BaPt2Ga2 (P21/c) was studied in DFT-r2SCAN, where its plasma frequency equals 2.55 eV, its rms Fermi velocity equals 3.80 ×10⁵ m/s, its resistivity times mean free path equals 31.0 ×10⁻¹⁶ Ω m², its lowest plasma frequency equals 1.87 eV, its highest plasma frequency equals 3.21 eV and its resistivity times mean free path along best axis equals 21.8 ×10⁻¹⁶ Ω m².

Within DFT-r2SCAN, Ba3LaTi2O9 (P-3m1) is found to have a plasma frequency of 1.12 eV, a rms Fermi velocity of 1.45 ×10⁵ m/s, a resistivity times mean free path of 59.2 ×10⁻¹⁶ Ω m², a lowest plasma frequency of 0.24 eV, a highest plasma frequency of 1.36 eV and a resistivity times mean free path along best axis of 40.2 ×10⁻¹⁶ Ω m².

Within r2SCAN+rVV10, Nb2MoTe6 (C2/m) is found to have a plasma frequency of 1.47 eV, a rms Fermi velocity of 2.72 ×10⁵ m/s, a resistivity times mean free path of 67.4 ×10⁻¹⁶ Ω m², a lowest plasma frequency of 0.90 eV, a highest plasma frequency of 2.03 eV and a resistivity times mean free path along best axis of 38.4 ×10⁻¹⁶ Ω m².

AgSn2Te4 (R-3m) was studied in r2SCAN+rVV10, where its plasma frequency equals 3.25 eV, its rms Fermi velocity equals 6.35 ×10⁵ m/s, its resistivity times mean free path equals 30.8 ×10⁻¹⁶ Ω m², its lowest plasma frequency equals 2.34 eV, its highest plasma frequency equals 3.63 eV and its resistivity times mean free path along best axis equals 24.8 ×10⁻¹⁶ Ω m².